Computed values

Crystal & Space group & Case & Functional & Ionization energy [eV] \\
\hline
tetragonal RbLiZnO2(100) slab & I-4m2, No. 119 & 5.2 Å film & r²SCAN & 3.56 \\
Li2YO6I & R-3 & (11-20) surface, 10.3 Å film & GGA-PBEsol & 6.56 \\
SrGe2As2 & R-3m & sheet, 2 layers & LDA & 4.21 \\
IrBiSe & P213 & (001) surface, 6.3 Å film & HSE12s+SOC & 4.78 \\
tetragonal In4GaP4As(100) slab & I-4m2, No. 119 & 8.2 Å film & GGA-PBEsol & 5.08 \\
Sn3Se3S & - & sheet & WC & 4.98 \\
monoclinic SrTcO3(100) slab & C2/m, No. 12 & 18.2 Å film & HSE06 & 4.15 \\
monoclinic CdSnGe2O6(001) slab & C2/c, No. 15 & 5.3 Å film & SG4 & 6.07 \\